First-principles data

C on O's site next to interstitial H in alpha-quartz SiO2 (P3221) (in its lowest form at each charge) was studied in HSE06 (remark: not checked against measurements), where its ΔE_form at ε_vol = -1.5% (hydrostatic), q = -1, E_F at VBM equals 42 meV, its ΔE_form at ε_vol = +1.5% (hydrostatic), q = -1, E_F at VBM equals -43 meV, its E_form(ε_biax = -2%) − E_form(ε_biax = 0), (001) plane, q = -1, E_F = E_V equals 133 meV, its E_form(ε_biax = +2%) − E_form(ε_biax = 0), (001) plane, q = -1, E_F = E_V equals -145 meV, its change in defect formation energy at -1% strain under uniaxial stress along [100] for charge state -1, most favorable orientation, Fermi level at the VBM equals 23 meV and its change in defect formation energy at +1% strain under uniaxial stress along [100] for charge state -1, most favorable orientation, Fermi level at the VBM equals -62 meV.

Within HSE06, a native B interstitial in cubic BN (F4̄3m) (charge +2, spin 1/2, about C3v symmetry, nucleus: B with 4 N at 1.47 to 1.71 Å and 1 B at 1.72 Å, 1.72 Å from the atom with the most spin, mean of 3 alike) (remark: this charge is never the stable one; in a test radical the isotropic part was over 25% off the all-electron value) is found to have a boron-11 hyperfine tensor eigenvalue closest to zero of 1.59 MHz, an intermediate-magnitude principal value of the ¹¹B hyperfine tensor of -9.46 MHz, a largest-magnitude principal value of the ¹¹B hyperfine tensor of -10.6 MHz and a core-polarization contribution to the ¹¹B isotropic hyperfine coupling constant of -1.26 MHz.

The reaction O-H* + Hf(NMe2)4 → O-Hf(NMe2)3* + HNMe2 (Hf(NMe2)4 = tetrakis(dimethylamido)hafnium) at a full inhibitor layer of (dimethylamino)trimethylsilane (bound by SiMe3(NMe2) + H* → SiC3H9* + C2H7N; 3.4 per nm²) on amorphous InGaZnO4 with 6.9 OH per nm² (1.16 nm² cell, gas at 10 Pa) was studied in transition-state theory on optB88-vdW//r²SCAN+rVV10 (remark: not checked against measurements; a surface atom is drawn up, over an unknown barrier; an unconfirmed saddle; one patch of a glass that a learned potential made; the slab has a lower form; with estimated vibrations), where its lg(r_net / s⁻¹) per site, competing pathways excluded, T = 150 °C equals -26.8, its lg(r_net / s⁻¹) per site, competing pathways excluded, T = 250 °C equals -22.8 and its lg(r_net / s⁻¹) per site, competing pathways excluded, T = 350 °C equals -20.0.

gaseous GaFBr (name: bromofluorogallium) was studied in ωB97M-V without VV10//ωB97X-D3(BJ), where its μ equals 2.12 D.

Within PBEsol, wurtzite Al₀.₆₇Sc₀.₃₃N with charge-compensating vacancies on 2.08% of cation sites and 2.08% of N sites (stress-free, single Al₃₁Sc₁₆N₄₇ special quasirandom structure, collective polarization reversal through the hexagonal-BN-like intermediate) (remark: the same calculation in r2SCAN+rVV10 missed its lab check; real films switch at far lower fields) is found to have an intrinsic coercive field for forward switching, from the steepest slope of the energy path of 6.7 MV/cm and an intrinsic E_c from the steepest slope of the path (backward) of 7.2 MV/cm.

An O atom (bonded to 4 In; 2.58 Å from the defect) at interstitial H (charge -1; as a hydroxyl; nearest metals In at 2.4 Å, In at 2.5 Å, In at 2.6 Å, Ga at 2.8 Å and In at 3.1 Å) in amorphous In-Ga mixed oxide with a molar In-to-Ga ratio of 2:1 was studied in LAK on r²SCAN geometries (remark: such values missed their lab check; a learned potential made the glass; the structure isn't a minimum in HSE06; it may ionize in a larger cell; metals trap two of the electrons, and in HSE06 such forms are almost never as stable as charge +1), where its ¹⁷O quadrupole coupling constant (C_Q) equals -2.07 MHz.

A Cl-for-N substitution in wurtzite GaN (direction-averaged, q = +2, n_def = 1e20 cm⁻³, carrier-phonon scattering not included) was studied in r²SCAN + T-matrix and Boltzmann transport (remark: this method missed its lab check on dopants that give free carriers; the defect's scattering is probably a little low), where its phonon thermal conductivity k_ph at 300 K for a Casimir length of 20 nm equals 15.3 W/(m·K), its phonon thermal conductivity k_ph at 300 K for a Casimir length of 100 nm equals 32.4 W/(m·K) and its phonon thermal conductivity k_ph at 300 K for a Casimir length of 1000 nm equals 63.2 W/(m·K).

Within PBEsol, an O vacancy adjacent to a C-for-O substitution in orthorhombic HfO₂ (Pca2₁) (at the energy minimum of the migration path) (remark: a rival form or path lies close; not checked against measurements) is found to have a lowest principal value of the force dipole tensor at defect charge q = -2, Fermi level at the top of the valence band (positive when it dilates the crystal) of 4.2 eV, a middle of the three eigenvalues of the elastic dipole P, charge state q = -2, Fermi level pinned at the VBM, P > 0 for expansion of 6.9 eV and a largest principal elastic dipole component, q = -2, Fermi level referenced to and set at the VBM (positive sign for lattice dilation) of 12.5 eV.

the reaction Al(N(CH3)2)* → Al* + N(CH3)2* on Al-terminated Al3Ta(110) was studied in RPBE//rev-vdW-DF2, where its activation energy from the adsorbed reactant equals 0.26 eV.

gaseous SiMe3(vinyl) (name: vinyltrimethylsilane) was studied in binary-encounter-Bethe (BEB) theory on Hartree-Fock orbitals with an ωB97M-V threshold (remark: not checked against measurements), where its electron collisional ionisation rate coefficient in a Maxwellian plasma with kT_e = 2 eV equals 3.2e-16 m³/s, its electron collisional ionisation rate coefficient in a Maxwellian plasma with kT_e = 3 eV equals 2.8e-15 m³/s, its electron collisional ionisation rate coefficient in a Maxwellian plasma with kT_e = 5 eV equals 2e-14 m³/s and its electron collisional ionisation rate coefficient in a Maxwellian plasma with kT_e = 10 eV equals 1.1e-13 m³/s.

CH₂ICHO(a) → CH₂ICH(a) + O(a) on the Ru(0001) facet was studied in harmonic transition-state theory on rev-vdW-DF2 (remark: this method missed its lab check on barriers; further bonds break past the saddle), where its log10 k_f(200 °C) in s⁻¹ equals -2.6, its log10 k_f(300 °C) in s⁻¹ equals 0.2, its log10 k_f(400 °C) in s⁻¹ equals 2.2, its base-10 logarithm of the per-site reverse rate constant in s⁻¹ at 300 °C and unit coverages equals -8.9 and its log10 of the reactive sticking coefficient at 300 °C equals -0.1.

H₂SO₄(aq) + Ge(OH)₃(OSiH₃)(aq) → S(O)₂(OH)(OGe(OH)₃)(aq) + SiH₃(OH)(aq) (1 M undissociated species in pure water, implicit solvent only) was studied in LC-ωPBE-D3(BJ)/SMD//B3LYP-D4 (remark: checked against only a few measurements), where its free energy of reaction ΔG_r (T = 25 °C) equals 7.2 kJ mol⁻¹.

Within ωB97M-V//ωB97X-D3(BJ), the gas-phase dissociative electron attachment e⁻ + AlMe(SMe) → AlMe + SMe⁻ (remark: not checked against measurements) is found to have a minimum energy thermochemically required for the reaction at 0 K of 0.38 eV.

Within B2GP-PLYP-D3(BJ)//ωB97X-D3(BJ), the gas-phase dissociative ionization e⁻ + ZnMe(CH2SiMe3) → ZnMe + CH2SiMe3⁺ (rearranged) + 2 e⁻ (remark: not checked against measurements) is found to have a minimum energy thermochemically required for the reaction at 0 K of 9.62 eV.

the aqueous cleavage of the Ga-O bond of Ga(OH)2(H2O)-OZn(OH)(H2O)2 (a cluster model of an oxide of In, Ga, Zn or Sn, such as IGZO or ITO) by oxalic acid (extra explicit waters: 3, etchant: 1 M, path: new group binds to the metal first) was studied in PBE0-D3(BJ)/SMD//B3LYP-D4 (remark: this method missed its lab check; includes the metal's uptake of water; the metal may hold too few waters; forms with a further bridge, which can be much lower, were left out), where its Gibbs free energy of the reactant complex relative to the separated reactants at 25 °C equals -49.8 kJ mol⁻¹, its ΔG for forming the first intermediate, with the bond unbroken and a new non-water ligand on the metal, from the separate reactants at 25 °C equals -54.3 kJ mol⁻¹, its G(INT2) − G(separated reactants) at 25 °C (bond intact, new non-aqua ligand on the metal) equals -71.4 kJ mol⁻¹, its G(INT3) − G(separated reactants) at 25 °C with the bond intact and a new non-water group bound to the metal equals -47.5 kJ mol⁻¹ and its relative Gibbs energy of the post-reaction complex (25 °C, separated reactants as zero) equals -55.0 kJ mol⁻¹.

Within RPBE//rev-vdW-DF2, the reaction Hf(CH3NCH2)(N(CH3)2)* → Hf(N(CH3)2)* + CH3NCH2* on Hf/N-terminated HfN(100) (remark: the program warned about an electronic state; the saddle has no imaginary mode on a rigid slab) is found to have an activation energy from the adsorbed reactant of 2.12 eV.

Within harmonic transition-state theory on r²SCAN+rVV10//rev-vdW-DF2, AlH₂I(a) → AlH₂(a) + I(a) on the Mo(110) facet (remark: the same calculation in rev-vdW-DF2 missed its lab check on barriers) is found to have a base-10 logarithm of the per-site reverse rate constant in s⁻¹ at 300 °C and unit coverages of 9.9 and a log10 of the reactive sticking coefficient at 300 °C of 0.0.

Within PBE0-D3(BJ)/SMD//B3LYP-D4, the aqueous cleavage of the Si-N bond of Si(NH2)3-NH2 (a cluster model of silicon nitride) by water (helped by acetic acid) (associative pathway, 3 additional explicit waters, etchant concentration 1 mol/L) (remark: this method missed its lab check; in ωB97M-V/SMD it lies below a neighboring minimum, so is no barrier from that side) is found to have a Gibbs energy ΔG of transition state 2 (transfer of hydrogen) relative to the infinitely separated reactants at 25 °C of -16.6 kJ mol⁻¹.

Within r²SCAN+rVV10, wurtzite AlN alloyed with La at 4.17% of the cation sites (stress-free, single Al₄₆La₂N₄₈ special quasirandom structure, collective polarization reversal through the hexagonal-BN-like intermediate) (remark: this method missed its lab check; real films switch at far lower fields) is found to have an intrinsic coercive field for forward switching, from the steepest slope of the energy path of 32.7 MV/cm and an intrinsic E_c from the steepest slope of the path (backward) of 32.7 MV/cm.

Within optB86b-vdW on r²SCAN geometries, a Na-for-Zr substitution in cubic ZrN (Fm3̄m) (Δμ_i ≤ 0 and vacancy E_f ≥ 0 as the only bounds on the rich limits, no limits from other compounds) (remark: not checked against measurements) is found to have a Na impurity formation energy in the Zr-rich limit, referenced to bulk Na of 1.91 eV and a Na impurity formation energy in the N-rich limit, referenced to bulk Na of -0.91 eV.

Within r²SCAN-D4//ωB97X-D3(BJ), the gas-phase dissociation GaMe2(iPr) → GaMe(iPr) + CH3 (remark: not checked against measurements) is found to have a dissociation energy at 0 K of 2.94 eV.

A surface Co atom (bonded to 9 Co, and to O of the adsorbate; 0.2 Å above the adsorbate-free surface's top heavy atom; one of 6 alike) beside reacted MeSO3H (split into CH3O2S (on Co) and OH (on Co)) on bare Co(0001) surface (surface coverage 1.19 nm⁻²) was studied in r²SCAN on r²SCAN+rVV10 geometries (remark: other products may be lower), where its Co Bader charge (ground state) equals 0.20 e, its Bader charge on Co in the core-hole state, including the charge of the hole equals 0.08 e, its spin magnetic moment localised on the cobalt site in the ground state (GS) equals 1.93 Bohr magnetons, its μ_spin(Co) with the core hole equals 0.59 Bohr magnetons and its initial-state Co 2p3/2 CLS range over like atoms (max − min) equals 0.10 eV.

Within scalar-relativistic CCSD(T), a pair of neutral H and In atoms in vacuum (lowest-energy electronic solution found, vs. two non-interacting atoms) (remark: not checked against measurements) is found to have an E_int at R = 0.25 Å of 647.4 eV, an E_int at R = 0.3 Å of 440.2 eV, an E_int at R = 0.35 Å of 305.5 eV, an E_int at R = 0.4 Å of 215.6 eV, an E_int at R = 0.45 Å of 155.0 eV and an E_int at R = 0.5 Å of 113.6 eV.

the Si adatom on the Si-terminated (101̄2) surface of C40 NbSi₂ (ideal bulk truncation, energetically most favorable termination) was studied in RPBE (remark: the same calculation in r2SCAN missed its lab check on pure metals' adatoms; uses lower magnetic states in which it wasn't relaxed; this ideal face wouldn't be stable in equilibrium), where its activation energy for migration along [010] equals 0.59 eV, its hopping barrier along [010] measured from the deepest metastable state on the hop path equals 0.43 eV, its migration barrier across [010] equals 0.76 eV and its diffusion barrier across [010] measured from the lowest-energy metastable state on the pathway equals 0.66 eV.